DFT results

Formula	System	Functional	Remark	Dissociation energy at 0 K [eV]
the gas-phase dissociation Ti(NMe2)2(OH)2⁺ → Ti(NMe2)(OH)2 + NMe2⁺ (rearranged)	-	ωB97M-V//ωB97X-D3(BJ)	not checked against measurements	1.65
gas-phase dissociation La(OH)(OEt)2⁻ → La(OEt)2⁻ + OH	-	ωB97M-V//ωB97X-D3(BJ)	not checked against measurements	4.89
gas-phase dissociation PtMe3(NH2)⁺ → PtMe3 + NH2⁺	-	ωB97M-V//ωB97X-D3(BJ)	not checked against measurements	6.01
gas-phase dissociation NbF4(NEtMe)⁺ → NbF3(NEtMe) + F⁺	-	ωB97M-V//ωB97X-D3(BJ)	not checked against measurements; the ion is at best metastable	13.91
the gas-phase dissociation W(NtBu)2(NMe2)2⁺ → W(NtBu)2(NMe2) + NMe2⁺ (rearranged)	-	ωB97M-V//ωB97X-D3(BJ)	not checked against measurements	2.24
gas-phase dissociation Fe(CO)3(py)⁺ → Fe(CO)2(py) + CO⁺	py: pyridine	ωB97M-V//ωB97X-D3(BJ)	not checked against measurements; a ground state's spin is unsure; spin-contaminated	9.71
gas-phase dissociation Mn(OH)(acac)⁻ → Mn(acac)⁻ + OH	acac: acetylacetonato	ωB97M-V//ωB97X-D3(BJ)	not checked against measurements; spin-contaminated	4.25
gas-phase dissociation MnCp(CO)2(PF3)⁻ → MnCp(CO)2 + PF3⁻	-	ωB97M-V//ωB97X-D3(BJ)	not checked against measurements; the double hybrid and the other functionals disagree; a ground state's spin is unsure	2.51
the gas-phase dissociation BMe2(CH2Ph)⁺ → BMe(CH2Ph) + CH3⁺	-	ωB97M-V//ωB97X-D3(BJ)	not checked against measurements	6.03
loss of neutral CF3 from Co(CF3)(CO)4⁻ to form Co(CO)4⁻ in the gas phase	-	ωB97M-V//ωB97X-D3(BJ)	not checked against measurements; far from the other functionals; the double hybrid and the other functionals disagree	1.05
the gas-phase dissociation Pt(OH)(Me-amd)⁺ → Pt(OH) + Me-amd⁺ (rearranged)	Me-amd: N,N'-dimethylacetamidinato	ωB97M-V//ωB97X-D3(BJ)	not checked against measurements	4.52
gas-phase dissociation ScH(NEtMe)2⁺ (rearranged) → Sc(NEtMe)2⁺ (rearranged) + H	-	ωB97M-V//ωB97X-D3(BJ)	not checked against measurements	0.91
gas-phase dissociation HfF2(NMe2)2⁺ → HfF2(NMe2) + NMe2⁺ (rearranged)	-	ωB97M-V//ωB97X-D3(BJ)	not checked against measurements	2.04
the gas-phase dissociation LaCl2(OEt)⁻ → LaCl(OEt) + Cl⁻	-	ωB97M-V//ωB97X-D3(BJ)	not checked against measurements	2.73
the gas-phase dissociation MoCl4(NCMe)⁻ → MoCl3(NCMe)⁻ (rearranged) + Cl	NCMe: acetonitrile	ωB97M-V//ωB97X-D3(BJ)	not checked against measurements; the ion may have a lower form	3.43
the gas-phase dissociation Co(CO)(NO)(NMe3)⁻ → Co(NO)(NMe3)⁻ (as loosely held pieces) + CO	-	ωB97M-V//ωB97X-D3(BJ)	not checked against measurements; spin-contaminated	1.78
gas-phase dissociation SeCl(NHtBu)⁻ (in loosely held pieces) → SeCl⁻ + NHtBu	-	ωB97M-V//ωB97X-D3(BJ)	not checked against measurements	1.97
gas-phase dissociation CoCp(NCMe)⁻ → Co(NCMe)⁻ (as loosely held pieces) + Cp	NCMe: acetonitrile	ωB97M-V//ωB97X-D3(BJ)	not checked against measurements; the ion may have a lower form	3.82
gas-phase dissociation Co(CO)2(NO)(thf)⁺ → Co(CO)2(NO) + THF⁺	thf: tetrahydrofuran	ωB97M-V//ωB97X-D3(BJ)	not checked against measurements; spin-contaminated	3.59
AsCl2(NiPr2)⁺ → Cl⁺ + AsCl(NiPr2) in the gas phase	-	ωB97M-V//ωB97X-D3(BJ)	not checked against measurements; the ion is at best metastable	8.32
gas-phase dissociation CoCp(NMe3)⁺ → CoCp⁺ + NMe3	-	ωB97M-V//ωB97X-D3(BJ)	not checked against measurements	2.55
loss of Cl⁻ from gaseous Nb(CF3)Cl4⁻ to give Nb(CF3)Cl3	-	ωB97M-V//ωB97X-D3(BJ)	not checked against measurements	2.86